Si dangling bond back-bonded to three O atoms near the interface of SiO2 on Si0.75Ge0.25(001) strained to Si, 3.6 Å into the amorphous SiO2 from interface 2, total charge 0, reaction: Si-F + H2O → Si-OH + HF; r2SCAN+rVV10 + transition-state theory with a kT/h prefactor (remark: one path at one site in one model; the products have a lower arrangement; not checked against measurements); log10(k_rev/s⁻¹) with zero-point energy correction at 125 °C: 6.0; log10(k_rev/s⁻¹) with zero-point energy correction at 400 °C: 9.0
the gas-phase dissociative electron attachment e⁻ + Al(CH2tBu)Cl2 → AlCl2 + CH2tBu⁻; ωB97M-V//ωB97X-D3(BJ) (remark: not checked against measurements); thermochemical threshold at 0 K: 3.43 eV
Ru [P63/mmc, No. 194], freestanding nanowire (growth direction [10-10], diameter 0.86 nm), 20 atoms in one repeat length; r2SCAN meta-GGA (remark: magnetic here, unlike the bulk, perhaps spuriously; functionals differ widely on its moments; a lower magnetic state may have been missed); density of states at the Fermi level: 0.816 states/(eV atom)
the gas-phase dissociation SbCl3(OH2)⁻ (in loosely held pieces) → SbCl2(OH2) + Cl⁻; ωB97M-V//ωB97X-D3(BJ) (remark: not checked against measurements); energy change on dissociation at 0 K: 1.76 eV
splitting of adsorbed cyclo[CH(SiCl2)CHCHCHCH] into adsorbed Cp and adsorbed SiCl2 on the Ni/Si-terminated (111) facet of NiSi; harmonic transition-state theory on RPBE//rev-vdW-DF2 (remark: the barrier may be too low, as DFT didn't follow the whole path); log10(kf/s⁻¹) at 200 °C: 8.4; log10(kf/s⁻¹) at 300 °C: 9.2; log10(kf/s⁻¹) at 400 °C: 9.8; base-10 logarithm of the per-site reverse rate constant in s⁻¹ at 300 °C and unit coverages: 4.3
the aqueous reaction HF + [BF2(OH)2]⁻ → H2O + [BF3(OH)]⁻, undissociated molecules at 1 mol/L in pure water, no explicit solvent; PBE0-D3(BJ)/SMD//B3LYP-D4 (remark: ωB97M-V favors borates' fluorination far too much, to judge by measurements; the continuum hydrates HF too weakly); reaction Gibbs energy ΔrG at 25 °C: -51.0 kJ/mol
Sn substituting for Al at the Σ5 (310)[001] symmetric tilt grain boundary in RuAl with the CsCl structure, Al substitutional site, 2.6 Å off the boundary plane, 1 solute/0.84 nm²; r2SCAN meta-GGA (remark: not checked against measurements); energy change on moving the solute from a substitutional site in bulk RuAl to the segregation site: 0.15 eV
dissociation of adsorbed C2H4 into CH2CH* and H* on Si-terminated Mo5Si3(110); harmonic transition-state theory on r2SCAN+rVV10//rev-vdW-DF2 (remark: the same calculation in rev-vdW-DF2 missed its lab check on barriers); log10(kf/s⁻¹) at 200 °C: 5.2; log10(kf/s⁻¹) at 300 °C: 6.4; log10(kf/s⁻¹) at 400 °C: 7.3; base-10 logarithm of the per-site reverse rate constant in s⁻¹ at 300 °C and unit coverages: 7.9; log10 of the reactive sticking coefficient at 300 °C: 0.0
gaseous InMeI, name: iodo(methyl)indium; CCSD(T)//ωB97X-D3(BJ) (remark: not checked against measurements); ionisation energy (vertical): 7.49 eV; AIE: 6.67 eV; adiabatic electron affinity: 2.30 eV
ZnGaInO4 [P2/m, No. 10], Ga self-interstitial, no cation disorder, net spin moment 0 μB in charge state +3 and 1 μB in charge state +2, charge state +3 being a metastable configuration; DD-r2SCAN (remark: the same atoms are lower as another defect; one charge is never the lowest (negative U)); transition level ε(+3/+2) measured from the VBM: 3.23 eV; transition level ε(+3/+2) measured down from the CBM: 0.86 eV
wurtzite Zn0.67Mg0.33O with 6.25% uncompensated vacancies on the oxygen sublattice, fully relaxed, single Zn32Mg16O45 SQS, single domain; HSE06 hybrid DFT (remark: not checked against measurements); 33 component of the piezoelectric stress tensor e: 1.17 C/m²; 31 component of the piezoelectric stress tensor e: -0.48 C/m²; 15 component of the piezoelectric stress tensor e: -0.31 C/m²; e31,eff of a substrate-clamped thin film: -1.04 C/m²
ZrO2 + 3.12 at.% Mg (cation basis), orthorhombic Pbca, antipolar, with 1.56% of O sites empty to balance the dopant charge, Zr31MgO63 SQS supercell, one configuration, matched to the polar phase's (001) plane at -3% biaxial strain, own lowest-energy orientation; HSE06 on r2SCAN+rVV10 geometries (remark: not checked against measurements); ΔE relative to the polar Pca2_1 film: -71.4 meV per formula unit
the gas-phase reaction RuCpEt(CO)2 + HF → RuEtF(CO)2 + CpH; r2SCAN-D4//PBE0-D3(BJ) (remark: not checked against measurements; the saddle lies below the separated products; the barrier from the reactants' complex may be much higher); one-step barrier height in enthalpy at 298 K with respect to the free reactants: 66.5 kJ/mol
Si-I, Tl at a substitutional site, net spin moment: 1 μB for charge 0, 0 μB for charge -1; HISS + one-dimensional multiphonon theory with HSE06 coupling (remark: from an extrapolated curve; other routes probably dominate; near or past the s-wave limit, so it only shows fast capture; such values missed their lab check badly, and real capture can be far faster); direct multiphonon hole capture cross-section at 300 K, charge state -1: 2.6e-13 cm²
CH3CNH* → CH2CNH* + H* on Rh(111); rev-vdW-DF2 (remark: this method missed its lab check); Ea from the adsorbed reactant: 0.81 eV
pentane-2,4-dionate on the Mo(111) surface, 1.55 nm² cell, acac: acetylacetonate; rev-vdW-DF2 (remark: lies above a mixture of thinner and denser layers in rev-vdW-DF2); WF at 1.3 per nm²: 3.41 eV; mean atoms-in-molecules (Bader) net charge per adsorbate at 1.3 per square nanometre: -1.62 e
antipolar orthorhombic (Pbca) ZrO2 with Nb on 12.5% of the cation sites and N on 6.25% of the anion sites, stress-free, one quasi-random Zr28Nb4O60N4 cell; r2SCAN+rVV10; ECN of O: 3.4; average length of bonds to O: 2.140 Å
TaN [P-6m2, No. 187], randomly distributed Al_Ta substitutional defects, Ta-site fraction 24%, overall site fraction 11.8/100; DFT (PBEsol); shortest Al–Al distance: 2.45 Å; minimum interatomic distance r_min for Al-Ta pairs: 2.59 Å; minimum interatomic distance r_min for Al-N pairs: 1.86 Å; shortest Ta–Ta distance: 2.78 Å; minimum interatomic distance r_min for Ta-N pairs: 2.10 Å; shortest N–N distance: 2.60 Å
gaseous InF3(py)⁻, doublet, anion of: trifluoro(pyridine)indium; ωB97X-D3(BJ); Hirshfeld partial charge on indium: 0.72 e; per-atom F Hirshfeld charge: -0.42 e; Hirshfeld charge on the pyridine ligand: -0.46 e; Hirshfeld spin population on the In atom: 0.02; Hirshfeld atomic spin population of each F: 0.00; Hirshfeld spin population on the pyridine ligand: 0.98
the gas-phase protolysis MoCl5 + (CH3)3CNH2 → Mo((CH3)3CNH)Cl4 + HCl; PBE0-D3(BJ)//ωB97X-D3(BJ) (remark: the same calculation in ωB97M-V missed its lab check on activation energies); Δ‡H at 298 K (doublet PES, referenced to separated reactants): 6.9 kJ/mol
Si–N bond cleavage in SiH3-NHSiH3 (a cluster model of H-rich nitride or polysilazane) by HF2⁻ in aqueous solution, plus 3 explicit H2O, etchant conc. 1 M, proceeding associatively; r2SCAN-D4/SMD//B3LYP-D4 (remark: this method missed its lab check; the change with temperature is unreliable; ωB97M-V's Si-N barriers are far below those from measured etch rates); common logarithm of the transition-state theory (TST) rate per bond per second in 1 molar etchant at 80 °C: 5.9
gas-phase reaction Si(nBu)(NMe2)3 → SiH(NMe2)3 + C4H8, C4H8: 1-butene; ωB97M-V//PBE0-D3(BJ) (remark: not checked against measurements); ΔH_298K for the reaction: 122.7 kJ/mol; reaction Gibbs energy, ΔrG, at T = 298 K and p = 1 bar: 69 kJ/mol; reaction Gibbs energy, ΔrG, at T = 500 K and p = 1 bar: 31 kJ/mol; reaction Gibbs energy, ΔrG, at T = 700 K and p = 1 bar: -8 kJ/mol
Al(CH3CH(CH2)CH3)2Cp adsorbed on Al-terminated Al3Ta(110); detailed balance with unit sticking on r2SCAN+rVV10//rev-vdW-DF2 (remark: the same calculation in rev-vdW-DF2 missed its lab check on binding energies; some starts fell apart, so it may be short-lived); log10 of the rate constant for desorption in s⁻¹ at 200 °C: 7.9; log10 of the rate constant for desorption in s⁻¹ at 300 °C: 9.9; log10 of the rate constant for desorption in s⁻¹ at 400 °C: 11.3
gallium zinc oxide (amorphous, 1 Ga per 1 Zn), O atom (bonded to 1 Ga and 2 Zn; 2.99 Å from the defect) (the higher in coupling of 2 such) at an O vacancy holding one H (charge -1; as H on metal; the missing O was bonded to 2 Ga and 2 Zn; nearest metals Zn at 1.9 Å, Ga at 2.1 Å, Ga at 2.1 Å, Zn at 2.2 Å and Zn at 3.2 Å); r2SCAN meta-GGA (remark: such values missed their lab check; a learned potential made the glass; metals trap two of the electrons, and in HSE06 such forms are almost never as stable as charge +1); ¹⁷O QCC (C_Q): 6.23 MHz; quadrupole asymmetry parameter η: 0.15